Calculations on LiHfGe2 (P4/nmm, no. 129) with r2SCAN meta-GGA yield a modulus of elasticity in shear of 56 GPa and a tensile modulus of 138 GPa. With r²SCAN+U, we obtain for O3-NaCoO2 (R-3m) a modulus of elasticity in shear of 107 GPa and a tensile modulus of 262 GPa. Calculations on InZr2S4 (P2/m, no. 10) with r²SCAN+rVV10 yield a modulus of elasticity in shear of 20 GPa and a tensile modulus of 52 GPa. With r2SCAN meta-GGA, we obtain for La3Co2Sn7 (Cmmm) a modulus of elasticity in shear of 40 GPa and a tensile modulus of 102 GPa. With r²SCAN+rVV10, we obtain for Si3As4 (I-42m) a modulus of elasticity in shear of 45 GPa and a tensile modulus of 109 GPa. Calculations on Na2ZnSnO4 (Pc, no. 7) with r²SCAN+rVV10 yield a modulus of elasticity in shear of 22 GPa and a tensile modulus of 59 GPa. Calculations on Sn4As3 (R-3m, no. 166) with DFT (PBEsol) yield a modulus of elasticity in shear of 35 GPa and a tensile modulus of 86 GPa. Calculations on Li3Ni4Ge2 (P-3m1, no. 164) with r2SCAN meta-GGA yield a modulus of elasticity in shear of 60 GPa and a tensile modulus of 153 GPa.